Relaxed structures from a DFT study of an adlayer of CuCp on Al/Cu-terminated η2-CuAl(001) (axes b < c < a)

They can include metastable forms and reference structures, such as a clean host or a free molecule. Learned potentials proposed many of the starting structures, and made any amorphous part.

A slab (Al72C5Cu67H5), relaxed in rev-vdW-DF2 with the first 96 atoms held:
149
Lattice="12.7364 0 0 -3.9308 11.6078 0 0 0 30" pbc="T T F"
Al 2.988 1.012 6
Al 9.356 1.012 6
Cu 0.957 2.48 6.026
Cu 7.325 2.48 6.026
Al 1.677 4.881 6
Al 8.045 4.881 6
Cu -0.354 6.35 6.026
Cu 6.015 6.35 6.026
Al 0.367 8.75 6
Al 6.735 8.75 6
Cu -1.664 10.219 6.026
Cu 4.704 10.219 6.026
Al 0.236 0.08 6.053
Al 6.604 0.08 6.053
Al -1.074 3.949 6.053
Al 5.294 3.949 6.053
Al -2.385 7.819 6.053
Al 3.984 7.819 6.053
Cu 3.058 3.192 7.314
Cu 9.426 3.192 7.314
Cu 1.748 7.061 7.314
Cu 8.116 7.061 7.314
Cu 0.438 10.931 7.314
Cu 6.806 10.931 7.314
Cu 5.284 1.789 7.399
Cu 11.652 1.789 7.399
Cu 3.973 5.659 7.399
Cu 10.341 5.659 7.399
Cu 2.663 9.528 7.399
Cu 9.031 9.528 7.399
Al 0.909 2.464 8.638
Al 7.277 2.464 8.638
Al -0.401 6.334 8.638
Al 5.967 6.334 8.638
Al -1.711 10.203 8.638
Al 4.657 10.203 8.638
Al 3.487 1.181 8.86
Al 9.855 1.181 8.86
Al 2.177 5.05 8.86
Al 8.545 5.05 8.86
Al 0.866 8.919 8.86
Al 7.235 8.919 8.86
Al 4.754 3.767 9.083
Al 11.123 3.767 9.083
Al 3.444 7.636 9.083
Al 9.812 7.636 9.083
Al 2.134 11.505 9.083
Al 8.502 11.505 9.083
Cu 1.69 0.572 10.321
Cu 8.059 0.572 10.321
Cu 0.38 4.442 10.321
Cu 6.748 4.442 10.321
Cu -0.93 8.311 10.321
Cu 5.438 8.311 10.321
Cu 2.605 3.039 10.406
Cu 8.974 3.039 10.406
Cu 1.295 6.908 10.406
Cu 7.663 6.908 10.406
Cu -0.015 10.777 10.406
Cu 6.353 10.777 10.406
Al 3.986 1.35 11.72
Al 10.354 1.35 11.72
Al 0.37 2.282 11.668
Al 6.738 2.282 11.668
Cu 4.707 3.75 11.694
Cu 11.075 3.75 11.694
Al 2.676 5.219 11.72
Al 9.044 5.219 11.72
Al -0.941 6.151 11.668
Al 5.427 6.151 11.668
Cu 3.397 7.62 11.694
Cu 9.765 7.62 11.694
Al 1.366 9.088 11.72
Al 7.734 9.088 11.72
Al -2.251 10.02 11.668
Al 4.117 10.02 11.668
Cu 2.086 11.489 11.694
Cu 8.455 11.489 11.694
Cu 1.75 0.593 12.982
Cu 8.119 0.593 12.982
Cu 0.44 4.462 12.982
Cu 6.808 4.462 12.982
Cu -0.87 8.331 12.982
Cu 5.498 8.331 12.982
Cu 2.666 3.059 13.067
Cu 9.034 3.059 13.067
Cu 1.355 6.928 13.067
Cu 7.723 6.928 13.067
Cu 0.045 10.798 13.067
Cu 6.413 10.798 13.067
Al 4.659 3.734 14.305
Al 11.028 3.734 14.305
Al 3.349 7.604 14.305
Al 9.717 7.604 14.305
Al 2.039 11.473 14.305
Al 8.407 11.473 14.305
Al 0.85 2.442 14.536
Al 7.224 2.446 14.547
Al -0.464 6.31 14.529
Al -1.764 10.182 14.541
Al 4.589 10.183 14.54
Al 5.934 6.314 14.568
Al 3.425 1.165 14.767
Al 9.797 1.16 14.776
Al 2.103 5.018 14.78
Al 8.488 5.031 14.78
Al 0.822 8.902 14.758
Al 7.177 8.915 14.762
Cu 4.087 5.755 16.033
Cu 5.442 1.834 16.062
Cu 11.812 1.843 16.073
Cu 10.511 5.708 16.077
Cu 4.988 8.153 16.135
Cu 2.838 9.535 16.106
Cu 9.192 9.58 16.066
Cu 1.225 0.408 16.16
Cu 7.597 0.409 16.163
Cu -0.063 4.29 16.18
Cu 6.275 4.288 16.196
Cu -1.393 8.148 16.151
Al 1.386 11.236 17.142
Al 4.003 3.464 17.17
Al 10.383 3.508 17.168
Al 0.11 6.511 17.249
Al 9.067 7.378 17.161
Al 7.754 11.251 17.16
Cu 3.33 1.102 17.28
Cu 9.704 1.126 17.291
Al 1.342 2.601 17.306
Al 7.706 2.599 17.323
Cu 2.049 5.006 17.329
Cu 8.41 4.988 17.287
Cu 0.709 8.877 17.257
Cu 7.094 8.875 17.271
Al -1.291 10.332 17.314
Al 5.09 10.338 17.301
Al 6.426 6.493 17.351
Al 2.779 7.485 17.585
Cu 4.347 5.567 18.444
C 3.24 7.758 19.792
H 3.22 8.851 19.754
C 4.471 7.015 20.035
H 5.466 7.455 20.014
C 2.171 6.955 20.334
H 1.12 7.237 20.33
C 4.114 5.763 20.599
C 2.689 5.741 20.766
H 4.813 5.022 20.987
H 2.115 4.897 21.143

A slab (Al72C5Cu67H5), relaxed in rev-vdW-DF2 with the first 96 atoms held:
149
Lattice="12.7364 0 0 -3.9308 11.6078 0 0 0 30" pbc="T T F"
Al 2.988 1.012 6
Al 9.356 1.012 6
Cu 0.957 2.48 6.026
Cu 7.325 2.48 6.026
Al 1.677 4.881 6
Al 8.045 4.881 6
Cu -0.354 6.35 6.026
Cu 6.015 6.35 6.026
Al 0.367 8.75 6
Al 6.735 8.75 6
Cu -1.664 10.219 6.026
Cu 4.704 10.219 6.026
Al 0.236 0.08 6.053
Al 6.604 0.08 6.053
Al -1.074 3.949 6.053
Al 5.294 3.949 6.053
Al -2.385 7.819 6.053
Al 3.984 7.819 6.053
Cu 3.058 3.192 7.314
Cu 9.426 3.192 7.314
Cu 1.748 7.061 7.314
Cu 8.116 7.061 7.314
Cu 0.438 10.931 7.314
Cu 6.806 10.931 7.314
Cu 5.284 1.789 7.399
Cu 11.652 1.789 7.399
Cu 3.973 5.659 7.399
Cu 10.341 5.659 7.399
Cu 2.663 9.528 7.399
Cu 9.031 9.528 7.399
Al 0.909 2.464 8.638
Al 7.277 2.464 8.638
Al -0.401 6.334 8.638
Al 5.967 6.334 8.638
Al -1.711 10.203 8.638
Al 4.657 10.203 8.638
Al 3.487 1.181 8.86
Al 9.855 1.181 8.86
Al 2.177 5.05 8.86
Al 8.545 5.05 8.86
Al 0.866 8.919 8.86
Al 7.235 8.919 8.86
Al 4.754 3.767 9.083
Al 11.123 3.767 9.083
Al 3.444 7.636 9.083
Al 9.812 7.636 9.083
Al 2.134 11.505 9.083
Al 8.502 11.505 9.083
Cu 1.69 0.572 10.321
Cu 8.059 0.572 10.321
Cu 0.38 4.442 10.321
Cu 6.748 4.442 10.321
Cu -0.93 8.311 10.321
Cu 5.438 8.311 10.321
Cu 2.605 3.039 10.406
Cu 8.974 3.039 10.406
Cu 1.295 6.908 10.406
Cu 7.663 6.908 10.406
Cu -0.015 10.777 10.406
Cu 6.353 10.777 10.406
Al 3.986 1.35 11.72
Al 10.354 1.35 11.72
Al 0.37 2.282 11.668
Al 6.738 2.282 11.668
Cu 4.707 3.75 11.694
Cu 11.075 3.75 11.694
Al 2.676 5.219 11.72
Al 9.044 5.219 11.72
Al -0.941 6.151 11.668
Al 5.427 6.151 11.668
Cu 3.397 7.62 11.694
Cu 9.765 7.62 11.694
Al 1.366 9.088 11.72
Al 7.734 9.088 11.72
Al -2.251 10.02 11.668
Al 4.117 10.02 11.668
Cu 2.086 11.489 11.694
Cu 8.455 11.489 11.694
Cu 1.75 0.593 12.982
Cu 8.119 0.593 12.982
Cu 0.44 4.462 12.982
Cu 6.808 4.462 12.982
Cu -0.87 8.331 12.982
Cu 5.498 8.331 12.982
Cu 2.666 3.059 13.067
Cu 9.034 3.059 13.067
Cu 1.355 6.928 13.067
Cu 7.723 6.928 13.067
Cu 0.045 10.798 13.067
Cu 6.413 10.798 13.067
Al 4.659 3.734 14.305
Al 11.028 3.734 14.305
Al 3.349 7.604 14.305
Al 9.717 7.604 14.305
Al 2.039 11.473 14.305
Al 8.407 11.473 14.305
Al 7.226 2.444 14.548
Al 5.909 6.314 14.546
Al -1.776 10.178 14.542
Al 4.599 10.181 14.541
Al 0.867 2.444 14.556
Al -0.447 6.321 14.554
Al 3.436 1.145 14.773
Al 9.793 1.155 14.767
Al 2.125 5.032 14.776
Al 8.48 5.034 14.765
Al 0.804 8.918 14.774
Al 7.174 8.899 14.776
Cu 11.797 1.838 16.041
Cu 10.487 5.708 16.041
Cu 5.444 1.837 16.071
Cu -0.063 4.29 16.115
Cu 4.135 5.71 16.089
Cu 2.821 9.587 16.074
Cu 9.187 9.58 16.079
Cu 1.221 0.414 16.182
Cu 7.602 0.422 16.173
Cu 6.292 4.279 16.173
Cu -1.398 8.149 16.184
Cu 4.973 8.153 16.177
Al 4.014 3.498 17.168
Al 2.691 7.391 17.166
Al 9.065 7.373 17.161
Al 1.384 11.25 17.165
Al 7.752 11.257 17.162
Cu 3.339 1.125 17.297
Cu 9.72 1.149 17.289
Al 1.348 2.588 17.338
Al 7.748 2.622 17.306
Al 10.468 3.545 17.284
Cu 2.049 5.002 17.304
Cu 8.415 4.992 17.283
Al 0.024 6.496 17.336
Al 6.41 6.473 17.311
Cu 0.716 8.869 17.298
Cu 7.084 8.867 17.292
Al -1.278 10.348 17.312
Al 5.096 10.359 17.308
Cu 0.01 4.308 18.651
H 10.153 3.749 20.017
C 11.208 3.969 20.169
H -0.597 1.929 20.303
C -0.487 3.008 20.379
C -0.968 5.271 20.395
H -1.512 6.211 20.354
C 0.697 3.714 20.741
C 0.4 5.103 20.756
H 1.665 3.264 20.948
H 1.101 5.904 20.974

A slab (Al72C5Cu67H5), relaxed in rev-vdW-DF2 with the first 96 atoms held:
149
Lattice="12.7364 0 0 -3.9308 11.6078 0 0 0 30" pbc="T T F"
Al 2.988 1.012 6
Al 9.356 1.012 6
Cu 0.957 2.48 6.026
Cu 7.325 2.48 6.026
Al 1.677 4.881 6
Al 8.045 4.881 6
Cu -0.354 6.35 6.026
Cu 6.015 6.35 6.026
Al 0.367 8.75 6
Al 6.735 8.75 6
Cu -1.664 10.219 6.026
Cu 4.704 10.219 6.026
Al 0.236 0.08 6.053
Al 6.604 0.08 6.053
Al -1.074 3.949 6.053
Al 5.294 3.949 6.053
Al -2.385 7.819 6.053
Al 3.984 7.819 6.053
Cu 3.058 3.192 7.314
Cu 9.426 3.192 7.314
Cu 1.748 7.061 7.314
Cu 8.116 7.061 7.314
Cu 0.438 10.931 7.314
Cu 6.806 10.931 7.314
Cu 5.284 1.789 7.399
Cu 11.652 1.789 7.399
Cu 3.973 5.659 7.399
Cu 10.341 5.659 7.399
Cu 2.663 9.528 7.399
Cu 9.031 9.528 7.399
Al 0.909 2.464 8.638
Al 7.277 2.464 8.638
Al -0.401 6.334 8.638
Al 5.967 6.334 8.638
Al -1.711 10.203 8.638
Al 4.657 10.203 8.638
Al 3.487 1.181 8.86
Al 9.855 1.181 8.86
Al 2.177 5.05 8.86
Al 8.545 5.05 8.86
Al 0.866 8.919 8.86
Al 7.235 8.919 8.86
Al 4.754 3.767 9.083
Al 11.123 3.767 9.083
Al 3.444 7.636 9.083
Al 9.812 7.636 9.083
Al 2.134 11.505 9.083
Al 8.502 11.505 9.083
Cu 1.69 0.572 10.321
Cu 8.059 0.572 10.321
Cu 0.38 4.442 10.321
Cu 6.748 4.442 10.321
Cu -0.93 8.311 10.321
Cu 5.438 8.311 10.321
Cu 2.605 3.039 10.406
Cu 8.974 3.039 10.406
Cu 1.295 6.908 10.406
Cu 7.663 6.908 10.406
Cu -0.015 10.777 10.406
Cu 6.353 10.777 10.406
Al 3.986 1.35 11.72
Al 10.354 1.35 11.72
Al 0.37 2.282 11.668
Al 6.738 2.282 11.668
Cu 4.707 3.75 11.694
Cu 11.075 3.75 11.694
Al 2.676 5.219 11.72
Al 9.044 5.219 11.72
Al -0.941 6.151 11.668
Al 5.427 6.151 11.668
Cu 3.397 7.62 11.694
Cu 9.765 7.62 11.694
Al 1.366 9.088 11.72
Al 7.734 9.088 11.72
Al -2.251 10.02 11.668
Al 4.117 10.02 11.668
Cu 2.086 11.489 11.694
Cu 8.455 11.489 11.694
Cu 1.75 0.593 12.982
Cu 8.119 0.593 12.982
Cu 0.44 4.462 12.982
Cu 6.808 4.462 12.982
Cu -0.87 8.331 12.982
Cu 5.498 8.331 12.982
Cu 2.666 3.059 13.067
Cu 9.034 3.059 13.067
Cu 1.355 6.928 13.067
Cu 7.723 6.928 13.067
Cu 0.045 10.798 13.067
Cu 6.413 10.798 13.067
Al 4.659 3.734 14.305
Al 11.028 3.734 14.305
Al 3.349 7.604 14.305
Al 9.717 7.604 14.305
Al 2.039 11.473 14.305
Al 8.407 11.473 14.305
Al 7.226 2.444 14.548
Al 5.909 6.314 14.546
Al -1.776 10.179 14.542
Al 4.599 10.181 14.541
Al 0.867 2.443 14.555
Al -0.447 6.321 14.555
Al 3.436 1.145 14.774
Al 9.794 1.155 14.765
Al 2.125 5.032 14.775
Al 8.48 5.034 14.766
Al 0.804 8.918 14.774
Al 7.174 8.9 14.776
Cu 11.798 1.838 16.041
Cu 10.488 5.706 16.042
Cu 5.444 1.837 16.072
Cu -0.063 4.29 16.114
Cu 4.136 5.71 16.089
Cu 2.821 9.587 16.074
Cu 9.187 9.58 16.08
Cu 1.221 0.414 16.183
Cu 7.601 0.421 16.172
Cu 6.293 4.279 16.173
Cu -1.398 8.149 16.183
Cu 4.974 8.152 16.177
Al 4.014 3.499 17.169
Al 2.692 7.392 17.165
Al 9.065 7.373 17.16
Al 1.384 11.251 17.165
Al 7.752 11.257 17.163
Cu 3.338 1.126 17.298
Cu 9.719 1.147 17.285
Al 1.348 2.589 17.337
Al 7.749 2.621 17.306
Al 10.47 3.543 17.287
Cu 2.05 5.003 17.303
Cu 8.417 4.99 17.286
Al 0.025 6.498 17.335
Al 6.411 6.473 17.312
Cu 0.716 8.87 17.297
Cu 7.084 8.867 17.293
Al -1.278 10.348 17.312
Al 5.096 10.358 17.307
Cu 0.011 4.317 18.651
H 10.249 3.409 20.013
C 11.262 3.78 20.163
H -0.268 1.891 20.334
H -1.773 6.004 20.313
C -0.309 2.977 20.388
C -1.105 5.148 20.379
C 0.271 5.179 20.748
C 0.76 3.845 20.755
H 1.78 3.538 20.972
H 0.852 6.073 20.96

A slab (Al72C5Cu67H5), relaxed in rev-vdW-DF2 with the first 96 atoms held:
149
Lattice="12.7364 0 0 -3.9308 11.6078 0 0 0 30" pbc="T T F"
Al 2.988 1.012 6
Al 9.356 1.012 6
Cu 0.957 2.48 6.026
Cu 7.325 2.48 6.026
Al 1.677 4.881 6
Al 8.045 4.881 6
Cu -0.354 6.35 6.026
Cu 6.015 6.35 6.026
Al 0.367 8.75 6
Al 6.735 8.75 6
Cu -1.664 10.219 6.026
Cu 4.704 10.219 6.026
Al 0.236 0.08 6.053
Al 6.604 0.08 6.053
Al -1.074 3.949 6.053
Al 5.294 3.949 6.053
Al -2.385 7.819 6.053
Al 3.984 7.819 6.053
Cu 3.058 3.192 7.314
Cu 9.426 3.192 7.314
Cu 1.748 7.061 7.314
Cu 8.116 7.061 7.314
Cu 0.438 10.931 7.314
Cu 6.806 10.931 7.314
Cu 5.284 1.789 7.399
Cu 11.652 1.789 7.399
Cu 3.973 5.659 7.399
Cu 10.341 5.659 7.399
Cu 2.663 9.528 7.399
Cu 9.031 9.528 7.399
Al 0.909 2.464 8.638
Al 7.277 2.464 8.638
Al -0.401 6.334 8.638
Al 5.967 6.334 8.638
Al -1.711 10.203 8.638
Al 4.657 10.203 8.638
Al 3.487 1.181 8.86
Al 9.855 1.181 8.86
Al 2.177 5.05 8.86
Al 8.545 5.05 8.86
Al 0.866 8.919 8.86
Al 7.235 8.919 8.86
Al 4.754 3.767 9.083
Al 11.123 3.767 9.083
Al 3.444 7.636 9.083
Al 9.812 7.636 9.083
Al 2.134 11.505 9.083
Al 8.502 11.505 9.083
Cu 1.69 0.572 10.321
Cu 8.059 0.572 10.321
Cu 0.38 4.442 10.321
Cu 6.748 4.442 10.321
Cu -0.93 8.311 10.321
Cu 5.438 8.311 10.321
Cu 2.605 3.039 10.406
Cu 8.974 3.039 10.406
Cu 1.295 6.908 10.406
Cu 7.663 6.908 10.406
Cu -0.015 10.777 10.406
Cu 6.353 10.777 10.406
Al 3.986 1.35 11.72
Al 10.354 1.35 11.72
Al 0.37 2.282 11.668
Al 6.738 2.282 11.668
Cu 4.707 3.75 11.694
Cu 11.075 3.75 11.694
Al 2.676 5.219 11.72
Al 9.044 5.219 11.72
Al -0.941 6.151 11.668
Al 5.427 6.151 11.668
Cu 3.397 7.62 11.694
Cu 9.765 7.62 11.694
Al 1.366 9.088 11.72
Al 7.734 9.088 11.72
Al -2.251 10.02 11.668
Al 4.117 10.02 11.668
Cu 2.086 11.489 11.694
Cu 8.455 11.489 11.694
Cu 1.75 0.593 12.982
Cu 8.119 0.593 12.982
Cu 0.44 4.462 12.982
Cu 6.808 4.462 12.982
Cu -0.87 8.331 12.982
Cu 5.498 8.331 12.982
Cu 2.666 3.059 13.067
Cu 9.034 3.059 13.067
Cu 1.355 6.928 13.067
Cu 7.723 6.928 13.067
Cu 0.045 10.798 13.067
Cu 6.413 10.798 13.067
Al 4.659 3.734 14.305
Al 11.028 3.734 14.305
Al 3.349 7.604 14.305
Al 9.717 7.604 14.305
Al 2.039 11.473 14.305
Al 8.407 11.473 14.305
Al 0.852 2.443 14.546
Al 7.22 2.454 14.546
Al -0.461 6.307 14.543
Al 5.917 6.304 14.546
Al -1.774 10.184 14.544
Al 4.632 10.192 14.56
Al 3.426 1.159 14.776
Al 9.804 1.186 14.757
Al 2.115 5.029 14.775
Al 8.487 5.031 14.777
Al 0.794 8.894 14.778
Al 7.196 8.885 14.762
Cu 2.815 9.578 16.038
Cu 7.613 0.426 16.108
Cu 5.443 1.837 16.086
Cu 11.807 1.833 16.082
Cu 4.13 5.714 16.085
Cu 10.497 5.71 16.083
Cu 4.995 8.153 16.113
Cu 9.182 9.585 16.084
Cu 1.221 0.417 16.165
Cu -0.088 4.274 16.166
Cu 6.277 4.279 16.178
Cu -1.404 8.15 16.18
Al 10.353 3.498 17.149
Al 3.992 3.506 17.159
Al 2.7 7.364 17.193
Al 9.038 7.378 17.151
Al 7.723 11.239 17.172
Al 1.384 11.265 17.198
Cu 3.33 1.125 17.298
Cu 9.689 1.113 17.278
Al 1.332 2.604 17.323
Al 7.697 2.592 17.321
Cu 2.017 4.994 17.296
Cu 8.382 4.992 17.291
Al 0.023 6.462 17.312
Al 6.381 6.481 17.322
Cu 0.686 8.857 17.297
Cu 7.061 8.87 17.285
Al -1.293 10.355 17.313
Al 5.027 10.328 17.382
Cu 2.785 9.553 18.554
C 4.044 10.216 20.216
H 5.006 10.722 20.156
H 6.52 0.321 20.333
H 4.618 8.044 20.319
C 3.841 8.804 20.359
C 2.767 10.855 20.353
C 2.453 8.581 20.582
C 1.794 9.844 20.583
H 1.977 7.612 20.711
H 0.726 10.005 20.712

A slab (Al72C5Cu67H5), relaxed in rev-vdW-DF2 with the first 96 atoms held:
149
Lattice="12.7364 0 0 -3.9308 11.6078 0 0 0 30" pbc="T T F"
Al 2.988 1.012 6
Al 9.356 1.012 6
Cu 0.957 2.48 6.026
Cu 7.325 2.48 6.026
Al 1.677 4.881 6
Al 8.045 4.881 6
Cu -0.354 6.35 6.026
Cu 6.015 6.35 6.026
Al 0.367 8.75 6
Al 6.735 8.75 6
Cu -1.664 10.219 6.026
Cu 4.704 10.219 6.026
Al 0.236 0.08 6.053
Al 6.604 0.08 6.053
Al -1.074 3.949 6.053
Al 5.294 3.949 6.053
Al -2.385 7.819 6.053
Al 3.984 7.819 6.053
Cu 3.058 3.192 7.314
Cu 9.426 3.192 7.314
Cu 1.748 7.061 7.314
Cu 8.116 7.061 7.314
Cu 0.438 10.931 7.314
Cu 6.806 10.931 7.314
Cu 5.284 1.789 7.399
Cu 11.652 1.789 7.399
Cu 3.973 5.659 7.399
Cu 10.341 5.659 7.399
Cu 2.663 9.528 7.399
Cu 9.031 9.528 7.399
Al 0.909 2.464 8.638
Al 7.277 2.464 8.638
Al -0.401 6.334 8.638
Al 5.967 6.334 8.638
Al -1.711 10.203 8.638
Al 4.657 10.203 8.638
Al 3.487 1.181 8.86
Al 9.855 1.181 8.86
Al 2.177 5.05 8.86
Al 8.545 5.05 8.86
Al 0.866 8.919 8.86
Al 7.235 8.919 8.86
Al 4.754 3.767 9.083
Al 11.123 3.767 9.083
Al 3.444 7.636 9.083
Al 9.812 7.636 9.083
Al 2.134 11.505 9.083
Al 8.502 11.505 9.083
Cu 1.69 0.572 10.321
Cu 8.059 0.572 10.321
Cu 0.38 4.442 10.321
Cu 6.748 4.442 10.321
Cu -0.93 8.311 10.321
Cu 5.438 8.311 10.321
Cu 2.605 3.039 10.406
Cu 8.974 3.039 10.406
Cu 1.295 6.908 10.406
Cu 7.663 6.908 10.406
Cu -0.015 10.777 10.406
Cu 6.353 10.777 10.406
Al 3.986 1.35 11.72
Al 10.354 1.35 11.72
Al 0.37 2.282 11.668
Al 6.738 2.282 11.668
Cu 4.707 3.75 11.694
Cu 11.075 3.75 11.694
Al 2.676 5.219 11.72
Al 9.044 5.219 11.72
Al -0.941 6.151 11.668
Al 5.427 6.151 11.668
Cu 3.397 7.62 11.694
Cu 9.765 7.62 11.694
Al 1.366 9.088 11.72
Al 7.734 9.088 11.72
Al -2.251 10.02 11.668
Al 4.117 10.02 11.668
Cu 2.086 11.489 11.694
Cu 8.455 11.489 11.694
Cu 1.75 0.593 12.982
Cu 8.119 0.593 12.982
Cu 0.44 4.462 12.982
Cu 6.808 4.462 12.982
Cu -0.87 8.331 12.982
Cu 5.498 8.331 12.982
Cu 2.666 3.059 13.067
Cu 9.034 3.059 13.067
Cu 1.355 6.928 13.067
Cu 7.723 6.928 13.067
Cu 0.045 10.798 13.067
Cu 6.413 10.798 13.067
Al 4.659 3.734 14.305
Al 11.028 3.734 14.305
Al 3.349 7.604 14.305
Al 9.717 7.604 14.305
Al 2.039 11.473 14.305
Al 8.407 11.473 14.305
Al 0.845 2.44 14.527
Al 7.213 2.435 14.541
Al -0.461 6.311 14.536
Al -1.765 10.185 14.542
Al 4.603 10.18 14.546
Al 5.931 6.328 14.57
Al 3.44 1.167 14.755
Al 9.797 1.162 14.778
Al 2.099 5.028 14.781
Al 8.499 5.02 14.765
Al 0.809 8.894 14.767
Al 7.174 8.899 14.776
Cu 4.123 5.649 16.033
Cu 11.814 1.847 16.075
Cu 5.427 1.885 16.103
Cu 6.298 4.29 16.133
Cu 10.508 5.711 16.073
Cu 2.817 9.586 16.064
Cu 9.188 9.581 16.07
Cu 1.224 0.416 16.15
Cu 7.594 0.418 16.164
Cu -0.062 4.287 16.18
Cu 4.966 8.139 16.198
Cu -1.4 8.155 16.162
Al 1.378 11.26 17.14
Al 1.423 2.628 17.249
Al 10.384 3.512 17.168
Al 2.66 7.413 17.17
Al 9.058 7.378 17.16
Al 7.752 11.255 17.159
Cu 3.337 1.115 17.254
Cu 9.704 1.131 17.294
Al 7.707 2.615 17.299
Cu 2.048 5.001 17.329
Cu 8.409 4.993 17.275
Al 0.026 6.482 17.306
Cu 0.694 8.883 17.28
Cu 7.086 8.879 17.282
Al -1.299 10.353 17.317
Al 5.079 10.352 17.325
Al 6.422 6.476 17.361
Al 4.139 3.476 17.585
Cu 4.201 5.941 18.447
H 5.387 2.692 19.74
C 4.695 3.537 19.789
C 5.15 4.897 20.056
H 6.195 5.202 20.069
H 2.74 2.552 20.297
C 3.356 3.45 20.317
C 4.059 5.613 20.614
C 2.958 4.705 20.758
H 4.103 6.627 21.012
H 1.97 4.971 21.126

A slab (Al72C10Cu68H10), relaxed in rev-vdW-DF2 with the first 96 atoms held:
160
Lattice="12.7364 0 0 -3.9308 11.6078 0 0 0 30" pbc="T T F"
Al 2.988 1.012 6
Al 9.356 1.012 6
Cu 0.957 2.48 6.026
Cu 7.325 2.48 6.026
Al 1.677 4.881 6
Al 8.045 4.881 6
Cu -0.354 6.35 6.026
Cu 6.015 6.35 6.026
Al 0.367 8.75 6
Al 6.735 8.75 6
Cu -1.664 10.219 6.026
Cu 4.704 10.219 6.026
Al 0.236 0.08 6.053
Al 6.604 0.08 6.053
Al -1.074 3.949 6.053
Al 5.294 3.949 6.053
Al -2.385 7.819 6.053
Al 3.984 7.819 6.053
Cu 3.058 3.192 7.314
Cu 9.426 3.192 7.314
Cu 1.748 7.061 7.314
Cu 8.116 7.061 7.314
Cu 0.438 10.931 7.314
Cu 6.806 10.931 7.314
Cu 5.284 1.789 7.399
Cu 11.652 1.789 7.399
Cu 3.973 5.659 7.399
Cu 10.341 5.659 7.399
Cu 2.663 9.528 7.399
Cu 9.031 9.528 7.399
Al 0.909 2.464 8.638
Al 7.277 2.464 8.638
Al -0.401 6.334 8.638
Al 5.967 6.334 8.638
Al -1.711 10.203 8.638
Al 4.657 10.203 8.638
Al 3.487 1.181 8.86
Al 9.855 1.181 8.86
Al 2.177 5.05 8.86
Al 8.545 5.05 8.86
Al 0.866 8.919 8.86
Al 7.235 8.919 8.86
Al 4.754 3.767 9.083
Al 11.123 3.767 9.083
Al 3.444 7.636 9.083
Al 9.812 7.636 9.083
Al 2.134 11.505 9.083
Al 8.502 11.505 9.083
Cu 1.69 0.572 10.321
Cu 8.059 0.572 10.321
Cu 0.38 4.442 10.321
Cu 6.748 4.442 10.321
Cu -0.93 8.311 10.321
Cu 5.438 8.311 10.321
Cu 2.605 3.039 10.406
Cu 8.974 3.039 10.406
Cu 1.295 6.908 10.406
Cu 7.663 6.908 10.406
Cu -0.015 10.777 10.406
Cu 6.353 10.777 10.406
Al 3.986 1.35 11.72
Al 10.354 1.35 11.72
Al 0.37 2.282 11.668
Al 6.738 2.282 11.668
Cu 4.707 3.75 11.694
Cu 11.075 3.75 11.694
Al 2.676 5.219 11.72
Al 9.044 5.219 11.72
Al -0.941 6.151 11.668
Al 5.427 6.151 11.668
Cu 3.397 7.62 11.694
Cu 9.765 7.62 11.694
Al 1.366 9.088 11.72
Al 7.734 9.088 11.72
Al -2.251 10.02 11.668
Al 4.117 10.02 11.668
Cu 2.086 11.489 11.694
Cu 8.455 11.489 11.694
Cu 1.75 0.593 12.982
Cu 8.119 0.593 12.982
Cu 0.44 4.462 12.982
Cu 6.808 4.462 12.982
Cu -0.87 8.331 12.982
Cu 5.498 8.331 12.982
Cu 2.666 3.059 13.067
Cu 9.034 3.059 13.067
Cu 1.355 6.928 13.067
Cu 7.723 6.928 13.067
Cu 0.045 10.798 13.067
Cu 6.413 10.798 13.067
Al 4.659 3.734 14.305
Al 11.028 3.734 14.305
Al 3.349 7.604 14.305
Al 9.717 7.604 14.305
Al 2.039 11.473 14.305
Al 8.407 11.473 14.305
Al 0.836 2.436 14.529
Al 7.218 2.436 14.521
Al 5.918 6.315 14.544
Al 4.592 10.183 14.525
Al -0.454 6.345 14.568
Al -1.759 10.157 14.557
Al 3.437 1.173 14.759
Al 9.824 1.169 14.752
Al 2.133 5.026 14.759
Al 8.467 5.022 14.78
Al 0.79 8.9 14.798
Al 7.16 8.893 14.779
Cu 10.504 5.613 16.034
Cu 9.133 9.658 16.049
Cu 1.257 0.435 16.107
Cu 7.613 0.418 16.137
Cu 5.457 1.845 16.059
Cu 11.83 1.847 16.143
Cu -0.043 4.287 16.101
Cu 4.142 5.714 16.06
Cu 2.828 9.583 16.067
Cu 6.308 4.274 16.166
Cu 4.978 8.169 16.174
Cu -1.457 8.124 16.354
Al 8.878 7.313 16.919
Cu 9.749 1.142 17.244
Al 7.81 2.609 17.241
Al 4.041 3.522 17.173
Al 2.717 7.381 17.177
Al 5.169 10.406 17.239
Al 1.419 11.266 17.176
Cu 3.366 1.159 17.273
Al 1.356 2.612 17.281
Cu 2.061 4.989 17.274
Cu 8.41 4.965 17.332
Al 0.088 6.454 17.34
Al 6.332 6.452 17.344
Cu 0.741 8.874 17.294
Cu 7.076 8.892 17.326
Al -1.224 10.408 17.304
Al 10.556 3.541 17.576
Al 7.906 11.324 17.57
Cu 10.536 6.31 18.414
Cu -3.038 9.076 18.401
H -0.948 2.866 19.749
C 11.09 3.706 19.718
C 8.341 11.419 19.728
H 12.117 0.888 19.835
C -3.078 10.839 19.925
H -2.144 11.394 19.858
C -1.174 5.064 19.957
H -0.124 5.352 19.959
C 7.4 10.445 20.248
H 9.118 2.764 20.262
C 9.75 3.65 20.261
H 6.32 10.578 20.276
C 10.493 5.804 20.517
C 9.498 9.539 20.456
C 8.087 9.307 20.637
C 9.375 4.916 20.681
H -2.162 6.802 20.944
H -2.429 8.931 20.862
H 7.643 8.381 20.999
H 8.393 5.204 21.053
